With HSE06 hybrid DFT, we obtain for chlorine incorporated in place of oxygen in a low-density amorphous InGaZnO4 network (mass density 5.53 g/cm³) (n-type limit (E_F at the CBM), chemical potentials set by ½Cl2 and ½O2, original first shell of the O site: Ga at 1.87 Å, In at 2.11, 2.24 and 2.42 Å) (remark: a learned potential made the glass; not checked against measurements; one site in one model; includes a lasting rearrangement of the glass) a formation energy (charge +1) of 2.55 eV.

With rev-vdW-DF2, we obtain for the band of the umbrella of SiH3 bonded to O (one mode per cell) at the reacting site after the step O-H* + SiH3(NiPr2) → O-SiH3* + HNiPr2 on amorphous SiO2 with 4.1 OH per nm² (1.5 nm² cell) (remark: not checked against measurements; one small patch, and a learned potential made the glass; the product may have lower forms) an infrared intensity (per cell, field normal to the surface) of 2.6 km/mol.